LaRhSb (F-43m), (110) surface; r2SCAN meta-GGA; vacuum work function 3.14 eV
orthorhombic ThRu₂B₂ (#70), (101) face; r2SCAN meta-GGA; vacuum work function 4.00 eV
orthorhombic CaNiGe (#62), (100) face, NSP calculation; r2SCAN meta-GGA; vacuum work function 3.12 eV
orthorhombic RaSrNi₂Si₂ (#20), (100) face, NSP calculation; r2SCAN meta-GGA; vacuum work function 1.31 eV
Ba2Pt (Fm-3m), (111) surface; DFT (PBE); vacuum work function 2.34 eV
tetragonal KNi₂S₂ (#139), (001) face; DFT (PBE); vacuum work function 1.33 eV
RbPd2S2 (I4/mmm), (100) surface; r2SCAN meta-GGA; vacuum work function 4.24 eV
tetragonal CsNi₂S₂ (#139), (001) face; DFT (PBE); vacuum work function 1.16 eV
Cs2Pa6As9 (P-31m), (0001) surface; DFT (PBE); vacuum work function 1.30 eV
Mg10Pd9Au2 (I4/mmm), (001) surface; r2SCAN meta-GGA; vacuum work function 4.86 eV
hexagonal W₂BS₂ (#194), (0001) face; r2SCAN meta-GGA; vacuum work function 5.85 eV
LiPt (Pm-3m), (310) surface; r²SCAN+rVV10; vacuum work function 3.65 eV
CrB-type YbSi, (111) face; r²SCAN+rVV10; vacuum work function 3.63 eV
monoclinic PdPtIn (#12), (310) face; r2SCAN meta-GGA; vacuum work function 4.76 eV
orthorhombic ordered Cs₀.₅Na₀.₅Pd₂P₂ (#38), (100) face; r2SCAN meta-GGA; vacuum work function 0.64 eV
BaTcSi (P4/nmm), (001) surface; DFT (PBE); vacuum work function 2.13 eV
LaPt3 (Pm-3m), (221) surface; r2SCAN meta-GGA; vacuum work function 3.89 eV
trigonal LaAlSi₂ (#164), (10-13) face; r2SCAN meta-GGA; vacuum work function 3.95 eV
tetragonal LaIrGaSnSi (#129), (100) face; r2SCAN meta-GGA; vacuum work function 4.05 eV
rhombohedral NaBi₂Te₄ (#166), (0001) face; r2SCAN meta-GGA; vacuum work function 5.69 eV
rhombohedral Li₂SrIr (#166), (01-15) face; r2SCAN meta-GGA; vacuum work function 2.76 eV
tetragonal Y₂MgNi₂ (#127), (301) face, NSP calculation; r2SCAN meta-GGA; vacuum work function 3.16 eV
tetragonal Zr₂Si₂AsTe (#139), (001) face; r2SCAN meta-GGA; vacuum work function 4.92 eV
orthorhombic IrPtSi (#62), (210) face; r2SCAN meta-GGA; vacuum work function 5.17 eV
WC-type ZrS (P-6m2), (11-20) surface; r2SCAN meta-GGA; vacuum work function 3.40 eV
NaRuAs (P4/nmm), (001) surface; r²SCAN+rVV10; vacuum work function 2.01 eV
cubic LiSe (#225), (100) face; DFT (PBE); vacuum work function 5.74 eV
hexagonal La₅Sb₃Br (#193), (11-22) face; r²SCAN+rVV10; vacuum work function 2.94 eV
alpha-WB (I41/amd), (105) surface; r2SCAN meta-GGA; vacuum work function 4.96 eV
orthorhombic BaPdPb (#62), (101) face; r2SCAN meta-GGA; vacuum work function 2.06 eV
tetragonal La₂RuIr (#139), (112) face; r²SCAN+rVV10; vacuum work function 3.00 eV
tetragonal ZrGa (#141), (110) face; r2SCAN meta-GGA; vacuum work function 4.36 eV